r2SCAN gives the Li2ZnGeO4 (032) surface in Pc, no. 7 (remark: may be polar) a surface energy γ of 0.97 J/m2.
r2SCAN predicts that the double perovskite La2MnTiO6 (11-3) surface has a surface energy γ of 1.08 J/m2.